[r2SCAN] OsNi30Si9 [Cm]: heat of formation = -0.35 eV/atom
[PBEsol] Rb3La4BiTiTa4O21 [P21/m]: heat of formation = -2.88 eV/atom
[r2SCAN] CrLaSi2 [Cmcm]: heat of formation = -0.60 eV/atom
[HSE06+D3] Ba2Sr2Cu2MgScO5TeSeF [P4/nmm]: heat of formation = -2.57 eV/atom
[r²SCAN+rVV10] Sc2GeSe4 [Fd-3m]: heat of formation = -1.39 eV/atom
[r2SCAN] RuLa2N3 [Immm]: heat of formation = -1.11 eV/atom
[r²SCAN+U] HfNiBa2O6 [P-3m1]: heat of formation = -2.64 eV/atom
[r2SCAN] In2Sc2Au3AgO8 [C2/m]: heat of formation = -1.82 eV/atom